Computed values

With r2SCAN meta-GGA, we obtain for BaCaCu2AsSb (Pmma) (1 + 1 superlattice) a mean distance from Ba to its 12 nearest neighbours of 3.434 Å.